Simulation summary

Ba2AlGa3O8 (space group P3) by r²SCAN (remark: doubtful: the cell and its end members may not have kept one structure) => energy of mixing from BaAl2O4 and BaGa2O4 in the P6322 structure 1.780 meV/atom